Computed values

According to rev-vdW-DF2, SiHCl$_{3}$ adsorbed on Ni/Si-terminated NiSi(111) precovered with 1.3 iPr-amd per nm² (1.54 nm² cell, iPr-amd: N,N'-diisopropylacetamidinate) has a maximum Cl-Si bond length within the adsorbate of 2.06 Å and a Si–H bond distance in the adsorbate of 1.48 Å.

According to rev-vdW-DF2, SiCl4 adsorbed on Si-terminated tetragonal MoSi2(112) precovered with 3.6 (Cp) per nm² (1.65 nm² cell) (remark: the search may have missed a lower arrangement of the layer) has a maximum Cl-Si bond length within the adsorbate of 2.04 Å.